DFT (PBEsol) run on monoclinic Mg2Pb4S3Se3 in Cm finished: orientationally averaged effective hole mass (harmonic average) = 0.506 m0, modulus of rigidity (Hill average) = 28.76 GPa, Hill Young's modulus EH = 74.38 GPa, VRH Poisson's ratio = 0.293, polycrystalline longitudinal sound velocity = 3.775 km/s
DFT (PBEsol) run on rhombohedral Ge3N8PbSi2 in R-3m finished: lowest Γ-point phonon frequency excluding acoustic modes (imaginary reported as negative) = 80.71 cm^-1
PET-MAD-S 1.6 (machine-learned potential) run on monoclinic Ag4CdCu in C2/m (remark: without LO-TO splitting) finished: highest optical phonon frequency at Γ = 172 cm^-1
DFT (PBEsol) run on trigonal CF2In2 in P-3m1 finished: lowest Γ-point phonon frequency excluding acoustic modes (imaginary reported as negative) = 112.5 cm^-1